Computed values

Formula	Space group	Case	Functional	Workfunction [eV]	measured
WGeSi	Cmmm, no. 65	(100)-oriented surface, 4.7 Å film	vdW-DF2	4.8	-
TaP (tantalum phosphide)	P6̄m2, no. 187	(112̄0)-oriented surface, 9.9 Å film	PBE	4.2	-
PtNiSi₂	P4mm, no. 99	(110)-oriented surface, 6.9 Å film	vdW-DF2	4.9	-
WN (tungsten mononitride)	P6₃mc, no. 186	(101̄0)-oriented surface, 10.1 Å film	PBE	4.8	WN (phase not stated): work function 5 eV (capacitor top electrode material)
Rh₃Al	P6₃/mmc, no. 194	(0001)-oriented surface, 8.6 Å film	LDA	5.0	-
ordered PbSe₀.₅Te₀.₅	R3̄m, no. 166	(112̄0)-oriented surface, 6.6 Å film	PBE	4.3	-
CoWP	Pnma, no. 62	(001)-oriented surface, 13.5 Å film	r2SCAN+rVV10	4.4	-
Sc₅InN₆	C2/m, no. 12	(100)-oriented surface, 4.8 Å film	RPBE	3.0	-
modified-fluorite ruthenium dioxide	-	(001)-oriented surface, 7.2 Å film	RPBE	4.7	RuO2 (P42/mnm): work function 5 eV
ε-tantalum nitride	P6̄2m, no. 189	(101̄0)-oriented surface, 15.1 Å film	AM05	3.4	TaN (phase not stated): work function 4.3 eV (film, approximate, gate metal)
NiH (nickel hydride)	-	(001) slab, about 7 Å thick, with V for the outermost Ni	PBE	4.1	-
TiNiSi	P4/nmm	(001) surface, 6.2 Å film	PBEsol	3.2	-
Ni (nickel)	-	(101̄0) slab, about 9 Å thick, with Au for the outermost Ni	PBE	5.2	-
Fe₂CoNi	P4/mmm, no. 123	(110)-oriented surface, 4.1 Å film	PBEsol	4.9	-
AgCuPdSn	Pmn2₁, no. 31	(100)-oriented surface, 4.5 Å film	PBEsol	4.5	-
tetragonal rutile vanadium dioxide	-	(001)-oriented surface, 5.6 Å film	PBEsol	4.8	VO2 (P21/c): work function 4.81 eV